Task: estimate the r²SCAN result for Ag₂Rb₃O₄ (#63).
Answer: mean Bader charge on rubidium atoms 0.83 e, mean Bader charge on silver atoms 0.89 e and mean Bader charge on oxygen atoms -1.07 e